Calculated properties

Calculations on TaNbAsP (space group #44) (+1.5% (001) biaxial strain, out-of-plane dimension fixed) with PBE (remark: doubtful: the average over energy may be far from the value at the Fermi level itself, and can even change the other way) yield a density of states within about 0.2 eV of the Fermi energy of 0.180 states/eV per atom.
Calculations on La2O2Te (space group I4/mmm) with GW (G0W0@PBEsol) yield a theoretical energy band gap of 3.13 eV.
With PET-OMat-S (machine-learned potential), we obtain for ScMoC2 (space group #194) a heat of formation of -0.47 eV atom⁻¹.
Calculations on NbCr2RuCN (space group #6) (-1% (001) biaxial strain) with PBE yield a density of states within about 0.4 eV of the Fermi energy of 0.694 states/eV per atom, a strain energy of 3.191 meV per atom and a half-trace of the in-plane stress tensor (compression negative) of -4.464 GPa.